When RhO(hfac) adsorbed on Rh(100) (hfac: hexafluoroacetylacetonate) is calculated with rev-vdW-DF2, the net Bader charge on the adsorbate is -1.35 e, the work function change on adsorption (one adsorbate per 1.82 nm²) is 0.11 eV and the highest harmonic wavenumber of the adsorbate is 3083 cm-1.
We ran rev-vdW-DF2 on Mo(CO)₂ on C-precovered Mo(110) (11.6 C/nm²) (1.12 nm² cell) (remark: the surface itself rearranges; the layer rearranges into a lower form than its reference; the layer has a lower arrangement that the search missed; the search may have missed a lower arrangement of the layer; may include a further rebuilding of the surface) and found that its net Bader charge on the adsorbate is -1.00 e and its highest harmonic wavenumber of the adsorbate is 1555 cm-1.
We ran rev-vdW-DF2 on the Ir–cyclo[C(CH₂)CHCHCHCH] fragment on the Ir(211) surface carrying 3.7 preadsorbed O atoms per nm² (1.09 nm² cell) and found that its net Bader charge on the adsorbate is 0.33 e, its work function change on adsorption is -1.22 eV and its highest harmonic wavenumber of the adsorbate is 3155 cm-1.
When Ru(Me-amd)2(CO)2 adsorbed on Al-terminated RuAl(100) precovered with 22.3 Ru per nm² (1.61 nm² cell, Me-amd: N,N'-dimethylacetamidinate) is calculated with rev-vdW-DF2 (remark: an adsorbed state may be short-lived; the search may have missed a lower arrangement of the layer), the net Bader charge on the adsorbate is -1.25 e, the work function change on adsorption is -0.95 eV and the highest harmonic wavenumber of the adsorbate is 3087 cm-1.